Ca2BiNbO6 (Amm2, #38)
functional: r²SCAN+rVV10
remark: doubtful
harmonic average of the effective mass of holes over crystal directions: 1.515 m_0

LiHgPO4 (Pnma, #62)
functional: PBEsol
harmonic average of the effective mass of holes over crystal directions: 1.756 m_0

ScBa2TaO6 (Pmm2, #25)
functional: r²SCAN+rVV10
remark: doubtful
harmonic average of the effective mass of holes over crystal directions: 1.673 m_0

ordered Hf0.25Ti0.75O2 (Pm, #6)
functional: GFN1-xTB (tight binding)
remark: doubtful: it relaxed to a cell whose proportions differ from the given one's by over 8%
harmonic average of the effective mass of holes over crystal directions: 1.487 m_0

HfSnSi2O8 (I-4m2, #119)
functional: PBE
harmonic average of the effective mass of holes over crystal directions: 2.408 m_0
G_VRH: 92.42 GPa
Hill Young's modulus EH: 239.5 GPa
stiffness matrix element C11: 354.9 GPa
stiffness matrix element C12: 50.88 GPa

LaBiSc2O6 (P4/mmm, #123)
functional: PBEsol
remark: doubtful
harmonic average of the effective mass of holes over crystal directions: 0.973 m_0

Ge3SO6 (Cmcm, #63), 2 GPa
functional: rSCAN
remark: doubtful
harmonic average of the effective mass of holes over crystal directions: 2.384 m_0

SrO (P4/nmm)
functional: r²SCAN+D3(BJ)
remark: doubtful
harmonic average of the effective mass of holes over crystal directions: 1.482 m_0

SbFeO3 (R3m, #160)
functional: r2SCAN
harmonic average of the effective mass of holes over crystal directions: 1.416 m_0
largest local spin magnetic moment μ_spin: 3.974 Bohr magnetons

ordered Sc0.4In0.2Al0.2Ga0.2N (Cm, #8), -1.5% (001) biaxial strain
functional: PBE
harmonic average of the effective mass of holes over crystal directions: 0.508 m_0
energy relative to the unstrained structure: 5.998 meV/atom
mean in-plane stress (negative in compression): -5.915 GPa

Sn2S3Se (Pm), +3% biaxial strain in the (100) plane, other dimensions held
functional: LDA
harmonic average of the effective mass of holes over crystal directions: 0.547 m_0
energy relative to the unstrained structure: 19.13 meV/atom
mean in-plane stress (negative in compression): 4.260 GPa

Ga5Al3Se8 (P3m1), +1% biaxial strain in the (0001) plane
functional: PBE+D3(BJ)
harmonic average of the effective mass of holes over crystal directions: 0.284 m_0
energy relative to the unstrained structure: 1.675 meV/atom
mean in-plane stress (negative in compression): 1.081 GPa

ZrSi2GeO8 (P-1, #2)
functional: PBEsol
harmonic average of the effective mass of holes over crystal directions: 1.607 m_0
G_VRH: 138.4 GPa
Hill Young's modulus EH: 350.1 GPa
Poisson's ratio νH in the Hill approximation: 0.265
longitudinal wave velocity of the polycrystalline aggregate: 9.171 km/s

MoTe2, sheet, -0.5% biaxial strain in its plane
functional: PBE
harmonic average of the effective mass of holes over crystal directions: 0.683 m_0
energy relative to the unstrained structure: 0.643 meV/atom
average in-plane stress (tensile positive): -0.511 N/m

Zn6SeTe5 (P3m1)
functional: vdW-DF-cx
harmonic average of the effective mass of holes over crystal directions: 0.248 m_0

CdZn3Te4 (P-43m)
functional: GLLB-SC
harmonic average of the effective mass of holes over crystal directions: 0.214 m_0

IrAsS (Pmn21, #31)
functional: BLYP
harmonic average of the effective mass of holes over crystal directions: 0.469 m_0

ordered SrZr0.5Ti0.5O3 (P4/mmm, #123), 1.5 GPa
functional: WC
remark: doubtful
harmonic average of the effective mass of holes over crystal directions: 1.262 m_0

AlInPAs (R3m), +1.6% biaxial strain in the (11-20) plane
functional: r2SCAN
harmonic average of the effective mass of holes over crystal directions: 0.204 m_0

GaAlP2 (Pmn21), on the lattice of GaAlAs2
functional: PBEsol
harmonic average of the effective mass of holes over crystal directions: 0.225 m_0

Y2HfTiO7 (Cm, #8), +1% equibiaxial strain in (100), other strain components zero
functional: PBEsol
harmonic average of the effective mass of holes over crystal directions: 1.488 m_0
energy relative to the unstrained structure: 1.887 meV/atom
mean in-plane stress (negative in compression): 2.287 GPa

Na2PdO6 (R-3, #148)
functional: LAK
remark: doubtful
harmonic average of the effective mass of holes over crystal directions: 3.567 m_0

2H-AgGaO2 (P63/mmc), -1.2% biaxial strain in the (0001) plane
functional: PBE
remark: doubtful
harmonic average of the effective mass of holes over crystal directions: 1.357 m_0

Li4TiO4 (Cmcm)
functional: GLLB-SC
remark: doubtful
harmonic average of the effective mass of holes over crystal directions: 2.533 m_0